DFT results

formula; case; theory; remark; ¹⁷O quadrupolar coupling constant C_Q [MHz]; asymmetry parameter η of the electric field gradient tensor
amorphous form of InGaZnO4; "O atom (bonded to 1 In, 1 Ga and 1 Zn; to 1 In, 1 Ga and 2 Zn without the defect; 1.64 Å from the defect) at interstitial H (charge +1; as a hydroxyl; nearest metals Zn at 2.3 Å, Zn at 2.4 Å, Zn at 2.5 Å, In at 2.5 Å and In at 2.7 Å)"; r2SCAN; "such values missed their lab check; a learned potential made the glass"; 2.37; 0.78